First-principles data

Calculations on a neutral $\mathrm{V_{N}}$ center (site 2 of 3) in trigonal In$_2$Al$_4$N$_3$P$_3$ in P3m1, trigonal (48-atom cell) with HSE06 (remark: doubtful) yield a net magnetic moment of the simulation cell (spin only) of 1 Bohr magnetons.
Calculations on a vanadium dopant on a Cr site (4-fold site) in tetragonal MgCr$_5$Se$_8$ in I$\bar{4}$m2, tetragonal (1 in 10) with r2SCAN yield a near-Fermi-level density of states (DOS, window half-width ≈ 0.4 eV) of 0.250 states/eV per atom, a spin polarization around the Fermi energy of 99.99 %, a net magnetic moment of the simulation cell (spin only) of 31 Bohr magnetons and a highest spin moment of any atom of 3.874 Bohr magnetons.
Calculations on monoclinic W$_4$Ni$_3$ in Cm, monoclinic with SOGGA (remark: doubtful: it includes the strain energy of another functional's geometry) yield a heat of formation of 0.2 eV atom⁻¹.
Calculations on tetragonal USiS in P4/nmm, tetragonal with PBEsol yield an a-axis length of 3.711 Å, a cell length c of 7.831 Å, a density of 9.180 g cm⁻³, a mean nearest-neighbor separation of 2.645 Å and a shortest interatomic distance d$_{min}$ of 2.624 Å. Experimentally, it has a = 3.767, c = 8.285 Å (tetragonal) and a density of 8.42 g/cm³ (tetragonal, calculated from X-ray cell).
Calculations on W substituting for Si in Ti5Si3 in P63/mcm (1 in 12) with r2SCAN yield a substitution energy E$_{sub}$ of 3.5 eV.
With MACE-MPA-0 (machine-learned potential), we obtain for tetragonal BaSn$_2$Ge in I$\bar{4}$2m, tetragonal a v$_t$ (polycrystal) of 1.444 km s⁻¹ and a Debye temperature from elastic wave velocities of 155.1 K.
With HISS, we obtain for cubic thallium manganese chloride a computed maximum gap around the Fermi energy of 5.543 eV, a computed occupied-unoccupied gap of 5.543 eV and a highest spin moment of any atom of 4.598 Bohr magnetons. Experimentally, TlMnCl3 (phase not stated) has an ordered moment of 4.7 μB (for Mn, 77 K).
With PBEsol, we obtain for Re substituting for Mn in WMn4Al in F-43m (1 in 16) an a-axis length of 6.621 Å, an average distance from the dopant site to its 6 nearest neighbors of 2.407 Å and a change in average atomic volume of 2.267 %.
Calculations on monoclinic BaPtAuBiSb in P2$_1$/m, monoclinic with SevenNet-l3i5 (machine-learned potential) yield a heat of formation of -0.7 eV atom⁻¹.
With PBEsol, we obtain for Al substituting for Zn in BaMgZn2Ga2 in P-3m1 (1 in 18) a near-Fermi-level density of states (DOS, window half-width ≈ 0.4 eV) of 0.437 states/eV per atom.
Calculations on a neutral $\mathrm{V_{Cs}}$ center in double perovskite cesium sodium yttrium chloride (30-atom cell, from the pure elements) with PBEsol yield an energy of formation of 5.6 eV.
Calculations on tetragonal FeBi$_2$ (101) in I4/mcm, tetragonal (10.9 Å film) with PET-OMat-S (machine-learned potential) yield an E$_{surf}$ of 0.3 J/m^2.
With PBEsol, we obtain for the (100) surface of HfNb2Si2 in P4/mbm (6.8 Å film) a near-Fermi-level density of states (DOS, window half-width ≈ 0.2 eV) of 1.051 states/eV per atom.
Calculations on a $\mathrm{Ga_{Pt}}$ center (next to 2 Co, 4 Fe, 2 Ni and 4 Pt) in orthorhombic Fe$_4$Co$_2$Pt$_5$Ni$_5$ in Amm2, orthorhombic (1 in 10) with PET-OMat-S (machine-learned potential) yield a substitution energy E$_{sub}$ of -0.5 eV.
With r2SCAN, we obtain for monoclinic Ta$_5$WC$_6$ (100) in C2/m, monoclinic (14.1 Å film) an E$_{surf}$ of 3.2 J/m^2.
Calculations on a $\mathrm{P_{Te}}$ center in tetradymite (Bi$_2$Te$_2$S) in R$\bar{3}$m, rhombohedral (1 in 14) with HSE06+D3(BJ) yield a substitution energy E$_{sub}$ of 1.6 eV.
Calculations on tetragonal YCu$_4$P$_2$ (001) in P4$_2$/mnm, tetragonal (3.7 Å film) with HSE06 yield a work function of 3.3 eV.
Calculations on a neutral $\mathrm{V_{O}}$ center (next to 4 Mg) in monoclinic Mg$_3$Sn$_2$ZnO$_6$ in Pm, monoclinic (24-atom cell) with HSE06+D3(BJ) yield a computed maximum gap around the Fermi energy of 1.426 eV and a computed occupied-unoccupied gap of 1.426 eV.
Calculations on Zn4Al3 in P63/m with r2SCAN yield a near-Fermi-level density of states (DOS, window half-width ≈ 0.4 eV) of 0.326 states/eV per atom.
Calculations on a neutral $\mathrm{V_{Sn}}$ center in tetragonal Zr$_2$InSn in P4/mmm, tetragonal (32-atom cell) with HSE06 yield a near-Fermi-level density of states (DOS, window half-width ≈ 0.4 eV) of 0.468 states/eV per atom.
With r2SCAN, we obtain for rhombohedral Hf$_2$Te$_3$ (10$\bar{1}$0) in R$\bar{3}$, rhombohedral (7.9 Å film) a work function of 4.5 eV.
Calculations on tetragonal TaNb$_2$W$_3$ (110) in P4/mmm, tetragonal (4.5 Å film) with LDA (remark: doubtful: it includes the strain energy of another functional's geometry) yield an E$_{surf}$ of 3.3 J/m^2.
Calculations on a neutral $\mathrm{Al_{Sr}}$ center (16-fold site) in monoclinic Sr$_3$Pd$_7$Al$_2$ in C2/m, monoclinic (36-atom cell, from the pure elements) with HSE06 (remark: doubtful: it includes the strain energy of another functional's geometry) yield an energy of formation of 1.0 eV.
Calculations on the (010) surface of In3Al2P4As in Imm2 (8.1 Å film) with PBEsol yield an E$_{surf}$ of 0.8 J/m^2.
With HSE06, we obtain for Li4Sr4Bi3Sb in I4mm a Debye temperature from elastic wave velocities of 224.1 K.
Calculations on Ta8VMo in Cm with MACE-MPA-0 (machine-learned potential) yield a Hill shear modulus of 47.27 GPa, an isotropic Young's modulus in the Voigt–Reuss–Hill (VRH) scheme of 131.8 GPa, a maximum zone-centre phonon frequency ω$_{max}$ of the modelled cell of 175.5 cm⁻¹, an energy relative to the composition-weighted average of V$_9$Mo and Ta$_9$Mo in their C2/m forms of 14.35 meV atom⁻¹, a ν$_H$ of 0.394 and a longitudinal wave speed c$_L$ in a polycrystal of 4.221 km s⁻¹.
With SOGGA, we obtain for monoclinic Ta$_2$PtPd$_4$ (100) in C2/m, monoclinic (8.9 Å film) (remark: doubtful: it includes the strain energy of another functional's geometry) an E$_{surf}$ of 2.5 J/m^2.
Calculations on Bi_Sn in tetragonal BeAg2SnS4 in No. 121 (1 out of 4) with r2SCAN (remark: doubtful) yield a substitution energy E$_{sub}$ of 1.3 eV.
Calculations on monoclinic Cu$_4$In$_3$Sn$_3$Sb$_2$ in Cm, monoclinic with HSEsol yield a computed band gap of 0.0 eV.
With LDA, we obtain for tetragonal V$_6$Ga$_2$C (101) in I4/mmm, tetragonal (17.6 Å film) a work function of 4.6 eV.
Calculations on a neutral $\mathrm{V_{Sc}}$ center (site 2 of 4) in monoclinic Sc$_4$InAl$_2$N$_7$ in Cm, monoclinic (42-atom cell) with HSE06 yield a computed maximum gap around the Fermi energy of 2.304 eV and a computed occupied-unoccupied gap of 0.000 eV.
With PBEsol, we obtain for a neutral $\mathrm{V_{Al}}$ center (site 5 of 7) in tetragonal Ti$_5$Al$_{11}$ in P4mm, tetragonal (32-atom cell, Ti-rich) an energy of formation of 1.9 eV.